Q: What does HSE06 on r²SCAN geometries give for a Ga atom (bonded to 4 O; 3.19 Å from the defect) at an O vacancy with one H 4.0 Å away (charge +1; as H on metal; the missing O was bonded to 3 Ga; the metals nearest to the vacant site are Ga at 1.7 Å, Ga at 2.1 Å, Ga at 2.4 Å, Ga at 3.0 Å and Ga at 3.4 Å) in non-crystalline Ga-Zn oxide of metal composition Ga:Zn = 5:1 (remark: such values missed their lab check; a learned potential made the glass; includes a lasting rearrangement of the glass)?
A: The ⁷¹Ga quadrupolar coupling constant C_Q is -23.1 MHz.

Q: What does binary-encounter-Bethe (BEB) theory on G0W0 levels//ωB97X-D3(BJ) give for gaseous CF3CH=CHCF3 (name: (E)-1,1,1,4,4,4-hexafluoro-2-butene) (remark: this method missed its lab check)?
A: The total electron ionization (EI) cross-section maximum is 13.6 Å².

Q: What does r2SCAN meta-GGA give for an O atom (neighbours Ga at 1.83 Å (which has 4 O), In at 2.09 Å (5 O), In at 2.18 Å (6 O); 2.47 Å from the defect) at an O vacancy with one H 2.6 Å away (charge -1; as H on metal; the missing O was bonded to 3 In; the metals nearest to the vacant site are In at 1.7 Å, In at 1.8 Å, In at 2.3 Å, In at 3.1 Å and Ga at 3.4 Å) in a-InGaZnO (In:Ga:Zn = 2:1:1) (remark: not checked against measurements; a learned potential made the glass; it may ionize in a larger cell; metals trap two of the electrons, and in HSE06 such forms are almost never as stable as charge +1; without the cell's charged background, about 0.2 eV higher per unit of positive charge; with the core hole its sign may differ)?
A: The initial-state contribution to the O 1s binding energy shift from the average over O atoms in the defect-free film is -0.47 eV and the O 1s binding energy shift without final-state effects, relative to the same atom in the absence of the defect is -0.52 eV.

Q: What does ωB97X-D3(BJ) give for the gas-phase silylation reaction WCl5 + SiHCl3 → W(SiCl3)Cl4 + HCl (remark: an atom bridges the metal and another atom in the product)?
A: The W-Si distance (new bond, first product) is 2.49 Å, the Mayer bond order of the new W-Si bond in the first product is 0.86 and the first product's Hirshfeld charge on tungsten is 0.36 e.

Task: estimate the r²SCAN ΔSCF on HSE06 geometries result for an O atom (bonded to 1 Al at 1.80 Å, 1 Ga at 2.00 Å and 1 In at 2.14 Å; 5.0 Å from the defect's centre; 0.1 Å into the amorphous Al2O3 from the interface) at an O vacancy (charge 0; at the interface) in a stack of Al2O3 on cation-terminated In0.5Ga0.5As(001) (remark: atoms' shifts narrowly missed their lab check; one small model of the interface; the alloy is an ordered stand-in; includes a wider rearrangement of the stack; its carriers may lie in a trap of the stack's own; atoms move off their sites).
Answer: O 1s chemical shift relative to the same atom in the absence of the defect 0.87 eV

Q: What does ωB97X-D3(BJ) give for the protonolysis reaction RuCl4(g) + HBr(g) → RuBrCl3(g) + HCl(g) (remark: a ground state's spin is unsure)?
A: The ΔS of reaction at 1 bar and 298 K is 8.3 J/(mol K) and the zero-point energy correction to the reaction enthalpy is 0.8 kJ/mol.

Q: What does PBEsol on HSE06 geometries give for a pair made of a Mg dopant on an Al site and a C dopant on an O site (MgAl–CO) in α-aluminum(III) oxide (charge 0, spin 1/2, about C1 symmetry, nucleus: Al with 5 O at 1.85 to 1.98 Å and 1 C at 2.05 Å, 2.05 Å from the atom with the most spin) (remark: the isotropic part lacks core polarization)?
A: The isotropic hyperfine parameter a for ²⁷Al is 50.9 MHz and the axial part b of the aluminum-27 hyperfine interaction (A∥ = A_iso + 2b) is 6.96 MHz.

Q: What does r²SCAN+rVV10 give for a polar Pca2_1 Hf0.5Zr0.5O2(111) slab between the (0001) faces of two ruthenium electrodes shorted together (6 cation planes thick, ordered alloy, hcp Ru strained to fit the film, single domain, polarization counted from cubic fluorite, with Ga in place of all the outermost cations and 1/2 O removed for each outermost cation at its top interface) (remark: not checked against measurements; an interface reacted)?
A: The interface-averaged electron Schottky barrier in the up-polarized state minus that in the down-polarized state is 0.16 eV, the ΔE (Pup state minus P_down state) is -0.71 J/m2 and the top-electrode bias that makes the up and down polarization states degenerate, to first order is 1.00 V.